Calculated properties

| formula | space group | case | theory | remark | E_f [eV per atom] | experiment |
|---|---|---|---|---|---|---|
| WMoO6 | Amm2 | sheet, 1 layer | DFT (LDA) | doubtful: it includes the strain energy of another functional's geometry | -2.2 | - |
| ScOs2 | P6_3/mmc | - | WC | doubtful: it includes the strain energy of another functional's geometry | -0.4 | - |
| zinc blende gallium nitride | - | - | DFT-PBE | doubtful: it includes the strain energy of another functional's geometry | -0.6 | GaN (P63mc): formation enthalpy = -160 kJ/mol |
| BiSbAs2SeTe5 | Cm | - | PET-MAD-S 1.6+D3(BJ) (machine-learned potential) | - | -0.1 | - |
| TiZrSnSiO8 | P-1 | - | MACE-MPA-0 (machine-learned potential) | - | -2.7 | - |
| Sr2HfTiO6 | I4/m | - | DFT-PBEsol | - | -3.3 | - |
| Pb4SnSe4Te | R3m | - | MACE-MPA-0 (machine-learned potential) | - | -0.5 | - |
| FeSi-type RuSi | P213 | - | DFT-PBEsol | - | -0.7 | RuSi (phase not stated): formation enthalpy = -67 kJ/mol (298 K) |
| indium antimonide-I | - | - | DFT-PBE | doubtful: it includes the strain energy of another functional's geometry | -0.1 | formation enthalpy = -30.5 kJ/mol (298.15 K) |
| Pb2SiGeO8 | Pm | - | AM05 | - | -1.3 | - |
| CdMgZn2Se4 | P-42m | - | PET-OMat-S (machine-learned potential) | - | -0.8 | - |
| Zr4NbC3N2 | Imm2 | - | rSCAN | doubtful: it includes the strain energy of another functional's geometry | -1.4 | - |
| Pb4HfZrSn2O12 | Amm2 | - | WC | doubtful: it includes the strain energy of another functional's geometry | -2.0 | - |
| Cu2O | Pn-3m | - | DFT (LDA) | - | -0.5 | formation enthalpy = -168.6 kJ/mol (cubic) |
| MnZn | Pm-3m | - | DFT-PBE | doubtful: it includes the strain energy of another functional's geometry | 0.0 | - |
| Ag2MgGeTe4 | Ama2 | - | PET-MAD-S 1.6+D3(BJ) (machine-learned potential) | - | -0.3 | - |